Q: What does r2SCAN give for an O atom (bonded to 3 In and 1 Ga; 2.88 Å from the defect) at interstitial H (charge +1; as a hydroxyl; nearest metals Ga at 2.4 Å, Zn at 2.5 Å, In at 2.6 Å, In at 3.1 Å and Zn at 3.1 Å) in a-InGaZnO4 model prepared by cooling at 3 K/ps (remark: not checked against measurements; a learned potential made the glass; without the cell's charged background, about 0.2 eV higher per unit of positive charge; with the core hole its sign may differ)?
A: The initial-state contribution to the O 1s binding energy shift from the average over O atoms in the defect-free film is 0.20 eV and the O 1s BE shift (initial state only, same atom, defective minus pristine) is 0.14 eV.

Q: What does HSE06-D3(BJ)//r2SCAN+rVV10 give for the reaction O-H* + GeCl4 → O-GeCl3* + HCl (first ligand exchange) on hydroxylated α-phase Al2O3(0001) at 15.3 bridging OH per nm² (1.37 nm² cell) (remark: r2SCAN+rVV10 missed its lab check on barriers)?
A: The activation energy from the adsorbed state is 0.58 eV, the E_TS relative to the separated reactants is -0.04 eV and the overall kinetic barrier (largest E_later − E_earlier over all pairs of states, counting desorption) is 0.60 eV.